Calculations on the reaction AlH2(Me-amd)* → AlH(Me-amd)* + H* on Al/Ir-terminated IrAl(110) (Me-amd: N,N'-dimethylacetamidinate) with harmonic transition-state theory on RPBE//rev-vdW-DF2 yield a log10 of the reaction probability per collision from the gas (300 °C) of 0.0.
Calculations on RhCl(CO)2* dissociation to RhCl(CO)* + CO* on CO-precovered Rh(111) (7.9 CO nm⁻²) (surface cell area 1.01 nm²) with harmonic transition-state theory on r2SCAN+rVV10//rev-vdW-DF2 (remark: the same calculation in rev-vdW-DF2 missed its lab check on clean surfaces' barriers; any barrier to entering the layer is left out; the slab's lower magnetic state isn't used; may be too fast, as any rise to the separated fragments isn't counted) yield a log10 of the reaction probability per collision from the gas (300 °C, if the layer doesn't block it) of 0.0.
With harmonic transition-state theory on rev-vdW-DF2, we obtain for the reaction Mo(C6H6)2* → Mo(cyclo[CCHCHCHCHCH])(C6H6)* + H* on Mo(110) precovered with 4.6 NH per nm² (1.75 nm² cell) (remark: this method missed its lab check on clean surfaces' barriers; any barrier to entering the layer is left out; may be too fast, as any rise to the separated fragments isn't counted) a log10 of the reaction probability per collision from the gas (300 °C, if the layer doesn't block it) of 0.0.
Calculations on the reaction Ru(PhEt)(chd)* → Ru(cyclo[CH2CHCHCHCHCH])(PhEt)* + H* on Ru(0001) precovered with 7.5 NH per nm² (1.59 nm² cell, PhEt: ethylbenzene, chd: 1,3-cyclohexadiene) with harmonic transition-state theory on optB88-vdW//rev-vdW-DF2 (remark: the same calculation in rev-vdW-DF2 missed its lab check on clean surfaces' barriers; any barrier to entering the layer is left out; may be too fast, as any rise to the separated fragments isn't counted) yield a log10 of the reaction probability per collision from the gas (300 °C, if the layer doesn't block it) of -2.1.
With harmonic transition-state theory on RPBE//rev-vdW-DF2, we obtain for the reaction Ir(acac)(CO)2* → Ir(CH3C(O)CC(CH3)O)(CO)2* + H* on Ir(111) precovered with 6.2 CH3 per nm² (1.61 nm² cell, acac: acetylacetonate) (remark: the barrier may be too high, as the path starts above the reactants' lowest state; may be too fast, as any rise to the separated fragments isn't counted) a log10 of the reaction probability per collision from the gas (300 °C, if the layer doesn't block it) of -43.7.
With harmonic transition-state theory on optB88-vdW//rev-vdW-DF2, we obtain for the reaction AlH3(N(CH3)3)* → AlH3* + N(CH3)3* on Al-terminated θ-CuAl2(001) precovered with 8.2 Cl per nm² (1.46 nm² cell) (remark: the same calculation in rev-vdW-DF2 missed its lab check on clean surfaces' barriers; the surface itself rearranges; any barrier to entering the layer is left out; no saddle, and the path may rise further; may be too fast, as any rise to the separated fragments isn't counted) a log10 of the reaction probability per collision from the gas (300 °C, if the layer doesn't block it) of 0.0.
Calculations on the reaction MoO2Cl2* → MoO2Cl* + Cl* on Si-terminated tetragonal MoSi2(112) precovered with 12.1 O per nm² (1.24 nm² cell) with harmonic transition-state theory on optB88-vdW//rev-vdW-DF2 (remark: the same calculation in rev-vdW-DF2 missed its lab check on clean surfaces' barriers; the layer has a lower arrangement that the search missed; the saddle has no imaginary mode on a rigid slab; the surface itself rearranges; the layer rearranges into a higher form than its reference, and a lower one may exist; may include a further rebuilding of the surface; DFT didn't follow the whole path) yield a log10 of the reaction probability per collision from the gas (300 °C, if the layer doesn't block it) of -17.2.
Calculations on dissociation of adsorbed WO2 into WO* and O* on Si-terminated t-WSi2(112) (tetragonal) with harmonic transition-state theory on r2SCAN+rVV10//rev-vdW-DF2 (remark: the same calculation in rev-vdW-DF2 missed its lab check on barriers) yield a log10 of the reaction probability per collision from the gas (300 °C) of 0.0.